Ti4C3O (Cmmm, #65) by optPBE-vdW (remark: doubtful: it includes the strain energy of another functional's geometry) → formation energy -1.47 eV/atom
Mg6SSeTe4 (P3m1) by r2SCAN meta-GGA → hole mass (harmonic mean over directions) 0.612 m_e
ordered Hf0.5Ti0.5O2 (Pm, #6) by TASK (remark: doubtful) → mean electron effective mass 2.77 m_e
strontium tin iodide Sr2SnI6 (R-3m, #166) by DFT-LDA → formation energy -1.76 eV/atom
elpasolite Cs2LiLaI6 by r2SCAN meta-GGA → volume 45.7 Å³/atom
calcium zinc oxide CaZn2O3 (Immm, #71) by SevenNet-0 (machine-learned potential) → bulk modulus 123 GPa
Cd4Hg3Se3Te4 (R3m, #160) by PET-OMAD-S (machine-learned potential) (remark: without LO-TO splitting) → highest zone-center phonon frequency 179 cm-1
niobium tungsten molybdenum selenide Nb2WMoSe8 (Pmm2, #25), +2.25% uniaxial strain along [100], other dimensions held by rev-vdW-DF2 → calculated band gap 0.00 eV
InAl3Sb3As (P3m1, #156), +1% biaxial strain in the (11-20) plane by r2SCAN meta-GGA → energy relative to the unstrained cell 2.090 meV/atom, mean in-plane stress, positive in tension 1.139 GPa
zirconium lead boride Zr2PbB (R-3m, #166), on the lattice of Zr2GaB by TASK → density of states within about 0.2 eV of the Fermi level 0.297 states/eV per atom
Au6ZnGa (Cmmm), +1.5% shear strain between [010] and [100] by r2SCAN meta-GGA → density of states within about 0.2 eV of the Fermi level 0.275 states/eV per atom, energy relative to the unstrained cell 0.402 meV/atom, shear stress 0.502 GPa
Ga2Se2Te (I41md, #109), -1% biaxial strain in the (100) plane by DFT (PBEsol) → calculated smallest direct gap 1.670 eV